1. monoclinic ordered MgTe₀.₅Se₀.₅ (Cm, no. 8), magnesium-site vacancy, site 2a at 0.23 0 0.74: r²SCAN+rVV10 with HSE06 band edges spectral width of the emission at room temperature (e⁻ capture, initial q = -1) 0.35 eV
2. rhombohedral SrNb₂O₃(PO₄)₂ (R3̄m, no. 166), (0001) facet, terminated by half a layer of Sr, with O beneath, from the bulk band edges: r²SCAN electron affinity (EA) 3.26 eV
3. rhombohedral CdAlAsSe (R3m, no. 160), carbon at the arsenic position, in the growth that favours it most: r²SCAN+rVV10 with HSE06 band edges E_f(q = 0, E_F = E_VBM) 2.94 eV, E_f(q = -1, E_F = E_VBM) 3.02 eV
4. orthorhombic ScPdSi (Pnma, no. 62), (001) facet, Sc-terminated, with Si beneath: r²SCAN work function φ 3.34 eV
5. Ir₀.₄₉₂Al₀.₅₀₈ (Fm3̄m, no. 225), random alloy: r²SCAN E_mix -585.5 meV per atom, enthalpic interaction parameter -2.343 eV per shared site, crystallographic density D_x 12.52 g/cm^3, (V − V_Vegard)/V_Vegard -4.6 %
6. monoclinic HfO2 (P21/c), Nb on Hf's site next to S on O's site: r²SCAN (remark: Nb_Hf–S_O(+7) may not be converged; the host may rearrange around S_O(+6); S_O(+6) may not be converged; a level of Nb_Hf–S_O may be missing) pairing energy for (Nb_Hf-S_O) (q = +7) from Nb_Hf (q = +1) + S_O (q = +6) (energy cost of separating the pair) -1.31 eV
7. As2S0.75Se2.25 (P21/c), random alloy: r²SCAN+rVV10 volume 25.6 Å³/atom
8. orthorhombic Na₂Mg₂FeH₈ (Pbam, no. 55), (100) facet, terminated by 2 H, with H beneath: r²SCAN outward relaxation of surface H atoms relative to the slab center -0.13 angstrom
9. cubic scandium nitride, self-trapped electron: r²SCAN (remark: no self-trapped carrier was found) polaron self-trapping energy 0.00 eV
10. tetragonal Nb₅Ge₃, (001) facet, terminated by 2 Nb, with Ge beneath: r²SCAN work function φ 3.71 eV
11. orthorhombic Bi₂Se₂S (Pnma, no. 62), selenium self-interstitial, in the growth that favours it most: r²SCAN+rVV10 with HSE06 band edges formation energy (E_F = E_g/2) 1.26 eV
12. Al5As3S3 (Pmm2), As on S's site, site 2h at 0.5 0.34 0.27: DD-RSH-CAM (0/−1) level relative to the valence band maximum 1.13 eV, (0/−1) level's depth below the conduction band minimum 1.54 eV